Computed values

[r²SCAN+rVV10] C4H12N6O3 (P-1): bulk over shear modulus = 2.16, longitudinal sound speed = 3.98 km/s, transverse sound speed = 2.13 km/s, mean sound speed = 2.38 km/s, Debye temperature = 347 K, minimum lattice thermal conductivity = 1.1 W/(m K)
[r²SCAN] Ta2Pd (P4/nmm): permittivity at 633 nm (ε1) = 3.5, permittivity at 633 nm (ε2) = 26